cubic BaTiO3 (Pm-3m), -1.6% biaxial strain in the (001) plane
functional: PBEsol
density: 6.309 g/cm³
mean distance to the nearest neighbour: 2.127 Å
shortest distance from Ba to its first shell of neighbours: 2.764 Å
longest distance from Ba to its first shell of neighbours: 2.803 Å
strain normal to the (001) plane: 1.156 %
experimental value: unstrained BaTiO3 (cubic perovskite, Pm-3m): density = 6 g/cm³ (approximate)

MnBO3 (R-3, rhombohedral)
functional: MACE-MPA-0 (machine-learned potential)
shear modulus (Hill average): 63.84 GPa
Young's modulus (Hill average): 164.7 GPa